r2SCAN meta-GGA gives ordered PbZr0.75Ti0.25O3 [I4mm, no. 107] a conduction-band effective mass of 0.35 m_0.

r2SCAN+U predicts that SrBi4Cu3O12 [Im-3] has a Vzz at the Sr nucleus of 0.00 ×10²¹ V/m², a Vzz at the Bi nucleus of -2.78 ×10²¹ V/m², a ηQ(Bi) of 0.00, a Bi quadrupolar coupling magnitude of 28.3 MHz, a highest ν_NQR(Bi) of 4.72 MHz and a Vzz at the Cu nucleus of -6.94 ×10²¹ V/m².

r2SCAN meta-GGA gives the 119Sn Mössbauer spectrum of Ba3AgSn3 [C2/m, no. 12] a mean isomer shift δ with respect to CaSnO3 or SnO2 of 2.02 mm/s.

r2SCAN meta-GGA predicts that Ba3AlN3 [P6_3/m, no. 176] has an E(VB) − E(VB−1) of 0.00 eV.

r2SCAN+rVV10 gives SnV4Te8 [F-43m, no. 216] a density of states at the Fermi level with spin-orbit coupling of 0.38 per eV per atom.

r2SCAN meta-GGA predicts that Ti2W [I4/mmm, no. 139] has a mean atoms-in-molecules (AIM) charge on Ti of 0.93 e and a mean atoms-in-molecules (AIM) charge on W of -1.87 e.

r2SCAN meta-GGA predicts that Ti3Ni2IrGa3 [P-62m, no. 189] has a plasma energy of 2.33 eV, an rms band velocity at the Fermi level of 2.79 ×10⁵ m/s, a λ × ρ0 of 26.8 ×10⁻¹⁶ Ω m², a ħω_p,min of 1.31 eV, a maximum plasma frequency of 3.60 eV and a ρ0λ along the best axis of 11.4 ×10⁻¹⁶ Ω m².

r2SCAN meta-GGA gives IrAu2Sn4 [C2/m, no. 12] a Fermi-level density of states of 0.37 per eV per atom.

r2SCAN+rVV10 predicts that C17H11N3 [P-1] has a conduction-band density-of-states effective mass of 3.8 m_0, a 300 K effective density of conduction-band states NC of 1.9e+20 per cm³, a splitting between the lowest and second-lowest conduction bands of 0.19 eV, a hole effective mass of 6.7 m_0, an effective hole mass for density of states calculations of 6.3 m_0 and an effective density of states for holes at T = 300 K of 4e+20 per cm³.

r2SCAN meta-GGA gives BaAg2Al3 [C2/m, no. 12] a formation energy per atom of -0.2 eV per atom.

r2SCAN meta-GGA predicts that La3Re2O10 [C2/m, no. 12] has a K/G of 2.32, a longitudinal elastic wave velocity (vl) of 5.15 km/s, a sound velocity vT (shear mode) of 2.70 km/s, an average elastic wave velocity vm of 3.02 km/s, a Debye temperature θD of 379 K and an amorphous limit of the lattice thermal conductivity of 1.0 W/m-K.

r2SCAN meta-GGA predicts that CaMgIn5 [P4/mmm, no. 123] has a CIELAB lightness of 91, a colour parameter a* of 1, a yellowness (b*) of 3 and a CIELAB chroma of 3.

r2SCAN meta-GGA gives NiPdSi2 [P2_1/m, no. 11] a real part of the dielectric function at 633 nm of 5.6 and an imaginary part of the dielectric function at 633 nm of 18.

r2SCAN+SOC gives Na2LiScCl6 [R3, no. 146] an electronic band gap at the r2SCAN+SOC level of 4.46 eV.

r2SCAN meta-GGA gives Y2Pd2Sn [Immm] a calculated band gap in the presence of spin-orbit coupling of 0.00 eV.

HSE06 hybrid DFT gives Ba3Hf2MoO9 [C2/m, no. 12] a highest Mo on-site moment magnitude within atom-centered spheres of 1.06 Bohr magnetons.

r2SCAN+SOC gives CaGa4O7 [C2/c] a valence-band spin-splitting energy of 0.00 meV, a linear-in-k valence-band spin-splitting parameter of 0.00 eV Å, a spin splitting of the conduction band of 0.00 meV and a CB spin-splitting coefficient α of 0.00 eV Å.

r2SCAN+U predicts that Ba3MgMo2O9 [C2, no. 5] has a shear modulus μ of 80.2 GPa, a tensile modulus of 200 GPa, a Poisson ratio (ν) of 0.25, a ρ of 6.34 g cm⁻³, an incompressibility K of 133 GPa and a universal anisotropy of 0.08.

r2SCAN meta-GGA gives Ca2Au2GaAl3 [Cm] an average QTAIM atomic volume of Ca of 13.6 Å3, an average QTAIM atomic volume of Au of 33.6 Å3, an average QTAIM atomic volume of Ga of 21.3 Å3 and an average QTAIM atomic volume of Al of 14.4 Å3.

r2SCAN meta-GGA gives Mo2Rh2Pt5 [C2/m] (remark: metallic, and in good metals electrons carry most of the heat) a K/G of 2.21, a longitudinal elastic wave velocity (vl) of 5.18 km/s, a sound velocity vT (shear mode) of 2.75 km/s, an average elastic wave velocity vm of 3.08 km/s, a Debye temperature θD of 373 K and an amorphous limit of the lattice thermal conductivity of 0.98 W/m-K.

r2SCAN meta-GGA predicts that MgPdCu [Cm, no. 8] has an imaginary part of the dielectric constant due to interband transitions at 3 eV of 7.7 and an imaginary part of the dielectric constant due to interband transitions at 5 eV of 5.6.

r2SCAN meta-GGA predicts that MgHfCoRh [F-43m, no. 216] has a position of the reflectivity dip of 410 nm and a reflectivity at the dip of 39 %.

r2SCAN+rVV10 predicts that C15H13Br3N2O3 [P-1, no. 2] has a formation energy per atom of -0.1 eV per atom.

r2SCAN+rVV10 gives Y6GeAs2Te3 [C2/m, no. 12] a ħω_p (intraband, unscreened) of 3.75 eV, a smallest eigenvalue of the unscreened plasma frequency tensor of 3.18 eV, a ħω of the lowest plasmon of 1.18 eV, an energy width of the transparent range above the plasmon of 0.24 eV, a solar absorptivity of the opaque material of 63 % and a VLT (10 nm film) of 48 %.

r2SCAN meta-GGA predicts that CaMg2In2 [I4/mmm, no. 139] (remark: elastically unstable) has a stiffness matrix element C11 of 32.3 GPa, a stiffness matrix element C12 of 55.5 GPa, a stiffness matrix element C13 of 25.9 GPa, a stiffness matrix element C33 of 93.1 GPa, a stiffness matrix element C44 of 29.3 GPa and a stiffness matrix element C66 of 26.6 GPa.

r2SCAN meta-GGA predicts that Pu3BiH3 [Pm-3n, no. 223] has a 6d orbital population per Pu atom (occupied states) of 2.0, a 5f orbital population per Pu atom (occupied states) of 5.5, an occupied Pu 5f band center relative to the Fermi level of -1.02 eV, a 6s orbital population per Bi atom (occupied states) of 1.5, an occupied Bi 6s band center relative to the Fermi level of -11.01 eV and a 6p orbital population per Bi atom (occupied states) of 3.3.

r2SCAN+rVV10 predicts that Na3Dy2AcTe6 [C2/m] has a V/N of 33 Å³/atom.

r2SCAN meta-GGA predicts that Mg3Ru3Ga2B [P-62m, no. 189] has an average QTAIM atomic volume of Mg of 5.1 Å3, an average QTAIM atomic volume of Ru of 20.7 Å3, an average QTAIM atomic volume of Ga of 19.1 Å3 and an average QTAIM atomic volume of B of 9.2 Å3.

r2SCAN+rVV10 predicts that CaY2P [R-3m] has a resistivity × MFP, worst axis of 40.6 ×10⁻¹⁶ Ω m².

r2SCAN meta-GGA gives Sr2HfO4 [P42/ncm] a conduction-band effective mass of 0.57 m_0.

r2SCAN meta-GGA gives Li2BaPa2O7 [I4/mmm, no. 139] a minimum protactinium–oxygen bond distance d_min of 2.06 Å, a minimum lithium–oxygen bond distance d_min of 2.22 Å and a minimum barium–oxygen bond distance d_min of 2.94 Å.

r2SCAN+rVV10 gives C17H14N2O3 [P-1] a V/N of 9 Å³/atom.